MVS predicts that AgZn2GaO4 in Fmm2 has a median energy of optical transitions of 7.462 eV. GW (G₀W₀@HSE06) predicts that CO in Pnma, orthorhombic (pressure: 0.5 GPa) (remark: doubtful: the result may owe much to the strain of another method's geometry) has a median energy of optical transitions of 17.25 eV. r²SCAN predicts that cubic antiperovskite Ca3GeO ((001) in-plane biaxial strain of +1%) (remark: doubtful) has a median energy of optical transitions of 2.335 eV. GGA-PBEsol gives SrMg3Ge8O20 in Pm, monoclinic a median energy of optical transitions of 9.875 eV. GGA-PBEsol gives CaZrNb2O8 in I-4m2, tetragonal (shear strain of +4.5% between the [110] and [001] directions) a median energy of optical transitions of 7.432 eV, an energy relative to the unstrained structure of 2.202 meV/atom and a tangential stress of 1.155 GPa. mBEEF predicts that Hf2ZrSnO8 in P-42m, tetragonal has a median energy of optical transitions of 8.998 eV. r²SCAN predicts that ordered Cd0.25Zn0.75O in R-3m, rhombohedral ((0001) in-plane biaxial strain of +2%) has a median energy of optical transitions of 7.397 eV, an energy relative to the unstrained structure of 7.800 meV/atom and a mean in-plane stress (negative in compression) of 5.669 GPa. rVV10 gives Kr in Fm-3m, cubic a median energy of optical transitions of 11.99 eV. r²SCAN predicts that LiCu3ZrTe4 in P-43m (+1.2% shear strain between [001] and [110]) has a median energy of optical transitions of 4.170 eV, an energy relative to the unstrained structure of 0.236 meV/atom and a tangential stress of 0.211 GPa. GGA-PBEsol gives BaSiO3 in P212121 (+2.4% biaxial strain in the (001) plane, other dimensions held) a median energy of optical transitions of 10.52 eV, an energy relative to the unstrained structure of 7.567 meV/atom and a mean in-plane stress (negative in compression) of 3.274 GPa. r²SCAN gives chalcopyrite CuAlS2 in I-42d a median energy of optical transitions of 6.851 eV. r²SCAN predicts that NaScW2O8 in P-3m1, trigonal has a median energy of optical transitions of 8.226 eV. rev-vdW-DF2 gives HfSn2PtS8 in P3m1, trigonal (+3.6% (0001) biaxial strain, out-of-plane dimension fixed) a median energy of optical transitions of 3.701 eV, an energy relative to the unstrained structure of 28.30 meV/atom and a mean in-plane stress (negative in compression) of 5.458 GPa. r2SCAN+rVV10 gives Zr2HfS2Se4 in P3m1 (-1.5% biaxial strain in the (0001) plane) a median energy of optical transitions of 3.205 eV, an energy relative to the unstrained structure of 5.582 meV/atom and a mean in-plane stress (negative in compression) of -2.409 GPa. GGA-PBEsol predicts that ZnSb2O6 in C2 (on the lattice of ZnV2O6) (remark: doubtful: the cells may differ in a second way, such as a distortion that only some of them made, so their differences needn't come from the stated change) has a median energy of optical transitions of 5.710 eV. GGA-PBEsol gives CsLiO8BrCl in R3m, rhombohedral a median energy of optical transitions of 10.23 eV.